Calculated properties

scandium gallium aluminum oxide ScGa<sub>2</sub>AlO<sub>6</sub> (R3, no. 146)
functional: MS2
electron effective mass: 0.35 electron masses

GeSi<sub>5</sub> (I-4m2, no. 119), (110)-plane biaxial strain: -1.5%
functional: PET-MAD-S 1.6 (machine-learned potential)
volume: 20.2 Å³ per atom

SiGe<sub>2</sub>N<sub>4</sub> (P2<sub>1</sub>/m, no. 11), (010)-plane biaxial strain: +3%
functional: PBE
calculated band gap: 2.20 eV

CaFCl (P6<sub>3</sub>/mmc, no. 194), +1.5% axial strain along [1-100] at fixed cross-section
functional: r2SCAN
calculated smallest direct gap: 6.185 eV

ZrTi3Si8 (Cm)
functional: r2SCAN
remark: doubtful: it includes the strain energy of another functional's geometry
formation energy: -0.55 eV per atom

In2Ge2O7 (Fd-3m), +2.4% biaxial strain in the (001) plane
functional: r2SCAN
mean in-plane stress, positive in tension: 10.14 GPa

GeSi2O6 (C222)
functional: rigid-ion Morse (force field)
remark: without LO-TO splitting
highest zone-center phonon: 1078 cm⁻¹

TiCoCu<sub>2</sub> intermetallic (Pmmm, no. 47)
functional: PBEsol
magnetic moment: 0.11 μB per atom

copper tin fluoride Cu<sub>2</sub>SnF<sub>6</sub> (P-31m, no. 162)
functional: PBE
magnetic moment: 0.02 μB per atom

Sc<sub>2</sub>Ge<sub>2</sub>Se<sub>2</sub>S<sub>3</sub> (P3m1, no. 156), (0001)-plane biaxial strain: -1%
functional: r²SCAN+rVV10
volume: 21.4 Å³ per atom

LiAgB<sub>2</sub>Si<sub>2</sub> (P-3m1, no. 164)
functional: PBE
remark: without LO-TO splitting
highest zone-center phonon: 797 cm⁻¹

hafnium tin oxide Hf<sub>3</sub>SnO<sub>8</sub> (P-4m2, no. 115)
functional: PBE
remark: doubtful: it includes the strain energy of another functional's geometry
formation energy: -2.91 eV per atom

cadmium zinc telluride CdZnTe<sub>2</sub> (P-4m2, no. 115), under uniaxial strain of -1% in the [100] direction
functional: bond-order (force field)
lowest optical phonon at the zone centre (negative if imaginary): 88.70 cm⁻¹

Mg<sub>2</sub>Br<sub>3</sub>I (P-6m2, no. 187)
functional: PBE
volume: 34.1 Å³ per atom

lead cadmium selenide PbCdSe<sub>2</sub> (P3m1, no. 156), pressurized to 2 GPa
functional: r2SCAN
calculated band gap: 1.08 eV

IrCu intermetallic (P-6m2, no. 187)
functional: PET-OMat-S (machine-learned potential)
shear modulus (Hill average): 79.88 GPa
Young's modulus (Hill average): 214.0 GPa
elastic constant C11: 400.5 GPa
elastic constant C12: 192.6 GPa
elastic constant C13: 124.1 GPa
elastic constant C33: 337.3 GPa